First-principles data

r2SCAN meta-GGA run on Fe₄Pt (I4/m) finished: real part of the dielectric constant at a wavelength of 633 nm = -7.5, imaginary dielectric function ε2(633 nm) = 20
r2SCAN meta-GGA run on RuIrPdPt (P4mm) finished: real part of the dielectric constant at a wavelength of 633 nm = -33, imaginary dielectric function ε2(633 nm) = 31
r2SCAN meta-GGA run on La₅MgS₈ (I-4) finished: real part of the dielectric constant at a wavelength of 633 nm = 6.6, imaginary dielectric function ε2(633 nm) = 1.2
r2SCAN+rVV10 run on La4Bi2O (I4/mmm) finished: real part of the dielectric constant at a wavelength of 633 nm = 4.9, imaginary dielectric function ε2(633 nm) = 9.7
r2SCAN meta-GGA run on Y₃Si₅ (Fdd2) finished: real part of the dielectric constant at a wavelength of 633 nm = 6.4, imaginary dielectric function ε2(633 nm) = 23
r2SCAN meta-GGA run on MnCoSb (P4/nmm) finished: real part of the dielectric constant at a wavelength of 633 nm = 2.7, imaginary dielectric function ε2(633 nm) = 15
r2SCAN meta-GGA run on ZrNiRhAu (Pmmm) finished: real part of the dielectric constant at a wavelength of 633 nm = 16, imaginary dielectric function ε2(633 nm) = 46
r2SCAN meta-GGA run on ErFe₄B (P6/mmm) finished: real part of the dielectric constant at a wavelength of 633 nm = -3.3, imaginary dielectric function ε2(633 nm) = 23
r2SCAN meta-GGA run on ScFe₂B₂ (I4/mmm) finished: real part of the dielectric constant at a wavelength of 633 nm = -1.7, imaginary dielectric function ε2(633 nm) = 25
r2SCAN meta-GGA run on SrPdPtSi₂ (I-4m2) finished: real part of the dielectric constant at a wavelength of 633 nm = -7.3, imaginary dielectric function ε2(633 nm) = 10
r2SCAN meta-GGA run on MgZr₂Ga₂ (P4/mbm) finished: real part of the dielectric constant at a wavelength of 633 nm = -2.8, imaginary dielectric function ε2(633 nm) = 23
r2SCAN meta-GGA run on Ba3BiTe2O9 (P-3m1) finished: real part of the dielectric constant at a wavelength of 633 nm = 3.6, imaginary dielectric function ε2(633 nm) = 2.3
r2SCAN meta-GGA run on Ba₃Ga₂SnSi (Imm2) finished: real part of the dielectric constant at a wavelength of 633 nm = 8.6, imaginary dielectric function ε2(633 nm) = 14
r2SCAN meta-GGA run on Hf₂Zr₂C₃ (C2/m) finished: real part of the dielectric constant at a wavelength of 633 nm = 5.1, imaginary dielectric function ε2(633 nm) = 12
r2SCAN meta-GGA run on Sc2Mg5In (Amm2) finished: real part of the dielectric constant at a wavelength of 633 nm = -7.2, imaginary dielectric function ε2(633 nm) = 20
r2SCAN meta-GGA run on HfNiSi (Pnma) finished: real part of the dielectric constant at a wavelength of 633 nm = 2.4, imaginary dielectric function ε2(633 nm) = 23
r2SCAN+rVV10 run on Ta₄SeS (P4mm) finished: real part of the dielectric constant at a wavelength of 633 nm = -3.7, imaginary dielectric function ε2(633 nm) = 16
r2SCAN meta-GGA run on KPuN₂ (R-3m) finished: real part of the dielectric constant at a wavelength of 633 nm = 3.5, imaginary dielectric function ε2(633 nm) = 2.4
r2SCAN meta-GGA run on V₂Ni₆Rh (C2/m) finished: real part of the dielectric constant at a wavelength of 633 nm = -7.1, imaginary dielectric function ε2(633 nm) = 48
r2SCAN meta-GGA run on MnFe₃ (I4/mmm) finished: real part of the dielectric constant at a wavelength of 633 nm = -0.31, imaginary dielectric function ε2(633 nm) = 13
r2SCAN meta-GGA run on TaRu₂ (Pnma) finished: real part of the dielectric constant at a wavelength of 633 nm = 14, imaginary dielectric function ε2(633 nm) = 33
r2SCAN meta-GGA run on La₂PdCu₃P₄ (P-4m2) finished: real part of the dielectric constant at a wavelength of 633 nm = 8.2, imaginary dielectric function ε2(633 nm) = 18
r2SCAN meta-GGA run on SrPtSi₃ (I4mm) finished: real part of the dielectric constant at a wavelength of 633 nm = -2.7, imaginary dielectric function ε2(633 nm) = 12
r2SCAN meta-GGA run on SrAuIn (Pnma) finished: real part of the dielectric constant at a wavelength of 633 nm = -1.1, imaginary dielectric function ε2(633 nm) = 17
r2SCAN meta-GGA run on TmIrSn (P-62m) finished: real part of the dielectric constant at a wavelength of 633 nm = 6.4, imaginary dielectric function ε2(633 nm) = 11
r2SCAN meta-GGA run on Zr4W3 (P6/mmm) finished: real part of the dielectric constant at a wavelength of 633 nm = -0.98, imaginary dielectric function ε2(633 nm) = 32
r2SCAN meta-GGA run on YMg₃Pt₁₂ (P4/mmm) finished: real part of the dielectric constant at a wavelength of 633 nm = 1.9, imaginary dielectric function ε2(633 nm) = 24
r2SCAN meta-GGA run on YRh₃B₂ (P6/mmm) finished: real part of the dielectric constant at a wavelength of 633 nm = -2.2, imaginary dielectric function ε2(633 nm) = 16
r2SCAN+rVV10 run on SrBi₃ (C2/m) finished: real part of the dielectric constant at a wavelength of 633 nm = 4.2, imaginary dielectric function ε2(633 nm) = 29
r2SCAN meta-GGA run on V₃RuIr₂ (P4/mmm) finished: real part of the dielectric constant at a wavelength of 633 nm = 7.7, imaginary dielectric function ε2(633 nm) = 39
r2SCAN meta-GGA run on Nb₄GeB (P4/mcc) finished: real part of the dielectric constant at a wavelength of 633 nm = 2.9, imaginary dielectric function ε2(633 nm) = 30
r2SCAN+U run on SrEuMnO4 (I4mm) finished: real part of the dielectric constant at a wavelength of 633 nm = 2.8, imaginary dielectric function ε2(633 nm) = 1.2